Simulation summary

DFT (r2SCAN) run on In4GaN5 in Cmc21, (510) surface finished: specific surface energy = 1.50 J m-2
DFT (r2SCAN) run on ZrNi2RuBe2 in Cmmm, (201) surface, no spin finished: specific surface energy = 2.50 J m-2
DFT (r2SCAN) run on YIrZn in P-62m, (10-10) surface finished: specific surface energy = 1.44 J m-2
DFT (r2SCAN) run on NaLiSrSiO4 in I-4, no. 82, (001) facet finished: specific surface energy = 1.00 J m-2
DFT (r2SCAN) run on Zr3Ta2SiB8 in P-6m2, no. 187, (10-15) facet finished: specific surface energy = 2.71 J m-2
DFT (r2SCAN) run on Na3CuTa4O12 (sodium copper tantalum oxide) in P4_2/nmc, no. 137, (210) facet finished: specific surface energy = 1.37 J m-2
DFT (r2SCAN) run on BaCuAlSi2S7 in P3_1, no. 144, (01-13) facet finished: specific surface energy = 0.42 J m-2
DFT (LDA) run on HoCoNi2B2 in Cmmm, (041) surface, no spin finished: specific surface energy = 2.43 J m-2
DFT (r2SCAN) run on NaCuTa2O6 (sodium copper tantalum oxide) in P4_2/nmc, no. 137, (100) facet finished: specific surface energy = 1.18 J m-2
DFT (r2SCAN) run on BeGa2SnP4 (beryllium gallium tin phosphide) in I-4, no. 82, (100) facet finished: specific surface energy = 1.08 J m-2
DFT-PBEsol run on Ti3P (titanium phosphide) in Cmcm, no. 63, (112) facet finished: specific surface energy = 2.29 J m-2
DFT-PBEsol run on Zr3P in Pnma, (110) surface finished: specific surface energy = 1.93 J m-2